First-principles data

According to rev-vdW-DF2, the band of the antisymmetric C-H stretch of CH3 bonded to three Mo (the higher in wavenumber of 2 such; one mode per cell) at the reacting site after the step AlMe3 → AlMe2* + Me* on bare Mo(110) (1.1 nm² cell) (remark: not checked against measurements; the product may have lower forms) has an infrared intensity I⊥ (per cell, field perpendicular to the surface plane) of 0.3 km/mol.
At the DFT (PBEsol) level, the band of the Si-O stretch of O bonded to Mg and Si (the higher in wavenumber of 2 such; one mode per cell) at the reacting site before the step Mg-O-H* + Hf(NMe2)4 → Mg-O-Hf(NMe2)3* + HNMe2 (earlier: MgCp2 binds at O-H and loses Cp as CpH, then H2O replaces the grafted group's Cp with OH, releasing CpH) on alpha-cristobalite SiO2 (101) surface carrying 4.9 × 10¹⁴ single silanols/cm² (1.6 nm² supercell) (remark: not checked against measurements; other bonds also changed, which the equation doesn't show) shows an infrared intensity I⊥ (per cell, field perpendicular to the surface plane) of 250 km/mol.
According to rev-vdW-DF2, the band of the symmetric Ru-C stretch of CH bonded to two C and Ru (one mode per cell) at the reacting site after the step RuCp2 → Ru(C5H5)* + C5H5* on iridium(111) carrying a quarter monolayer of oxygen in fcc hollows, (2×2) (1.0 nm² supercell) (remark: not checked against measurements; the product may have lower forms) has an infrared intensity I⊥ (per cell, field perpendicular to the surface plane) of 1.7 km/mol.
At the r²SCAN+rVV10 level, the band of the umbrella of CH3 bonded to O (mixed with the antisymmetric deformation of CH3 bonded to C; antisymmetric deformation of CH3 bonded to O; one mode per cell) at the reacting site after the step Si-H* + Hf(MeCp)2Me(OMe) → Si-Hf(MeCp)2(OMe)* + CH4 on H-terminated Si(100)-(2×1) (one H per dimer atom) (1.2 nm² supercell) (remark: not checked against measurements; the product may have lower forms) shows an infrared intensity I⊥ (per cell, field perpendicular to the surface plane) of 0.6 km/mol.